| formula | space group | system | functional | remark | result | experiment |
|---|---|---|---|---|---|---|
| HfMo6P4 | P-6m2 | - | MACE-MPA-0 (machine-learned potential) | - | volume 14.5 Å³/atom | - |
| tetragonal ZnMg₂O₃ | I4/mmm | - | GGA-PBEsol | - | hole mass (harmonic mean over directions) 0.833 m_e | - |
| ζ′-SnAu₅ | - | - | PET-OMat-S (machine-learned potential) | - | energy of formation -0.06 eV/atom | formation enthalpy = -34.8 kJ/mol (ζ′, hcp) |
| trigonal Al₂YB₅N₈ | P3m1 | - | r2SCAN+D3(BJ)-ATM | - | density of states within about 0.4 eV of the Fermi level 0.080 states/eV per atom | - |
| cubic NiFe | Pm3̄m | on the lattice of FePd | vdW-DF-cx | - | calculated band gap 0.00 eV | - |
| rhombohedral Mg₅Ti₂ | R3̄m | - | GGA-PBEsol | - | energy of formation 0.07 eV/atom | - |
| orthorhombic In₂Sc₃YN₆ | Amm2 | -2.4% biaxial strain in the (001) plane | AM05 | doubtful | mean electron mass 0.34 m_e | - |
| orthorhombic PtRuTa₂ | Cmmm | +0.8% uniaxial strain along [001] | MACE-MPA-0 (machine-learned potential) | doubtful | energy relative to the unstrained cell 0.452 meV/atom; uniaxial stress, positive in tension 1.134 GPa | - |